- Sr3BaPBr5 in Imm2: GGA-PBEsol harmonic mean of the directional hole effective masses 0.821 m₀
- β-copper iodide in P-3m1, 2D slab, 3-layer: rVV10 harmonic mean of the directional hole effective masses 0.494 m₀
- CdRbKSiS4 in I222: mBJ (remark: doubtful) harmonic mean of the directional hole effective masses 2.386 m₀
- Ag6AsPS6 in R3: DFT-LDA harmonic mean of the directional hole effective masses 0.581 m₀
- YbCs2Br4 in I4/mmm: HSE harmonic mean of the directional hole effective masses 2.391 m₀
- ordered Hf1.5Zr0.5Pt2AlBi in C2: GGA-PBEsol harmonic mean of the directional hole effective masses 0.573 m₀, excess enthalpy over a mechanical mixture of I-42d Zr2Pt2AlBi and I-42d Hf2Pt2AlBi -0.355 meV per atom
- SrMgBiI in R-3m: SCAN harmonic mean of the directional hole effective masses 0.312 m₀
- Br2ICl in C2/m: PBEsol+D3(BJ) harmonic mean of the directional hole effective masses 1.293 m₀
- CsKCa2Sb2 in P4mm: HSEsol (remark: doubtful) harmonic mean of the directional hole effective masses 2.415 m₀
- ordered Fr2Sb0.5As2.5 in Cm: HSE harmonic mean of the directional hole effective masses 0.588 m₀, excess enthalpy over a mechanical mixture of Fmmm Fr2Sb3 and Fmmm Fr2As3 9.223 meV per atom
- mercury(II) iodide in I4_1/amd, 2D slab, 2-layer: DFT-LDA harmonic mean of the directional hole effective masses 0.897 m₀
- Mg2SeI2 in R-3m: r2SCAN+D3(BJ) harmonic mean of the directional hole effective masses 0.636 m₀
- Ga2BP3 in P3m1: GLLB-SC harmonic mean of the directional hole effective masses 0.259 m₀
- ordered In0.4Ga0.2Al0.4As in C2: DFT-LDA harmonic mean of the directional hole effective masses 0.097 m₀
- ordered GaTe0.5Se0.25S0.25 in Pm: SCAN harmonic mean of the directional hole effective masses 0.299 m₀
- Al3Ga2InSb6 in R3: GGA-PBEsol (remark: doubtful: the gap is so narrow that the bands may be inverted) harmonic mean of the directional hole effective masses 0.090 m₀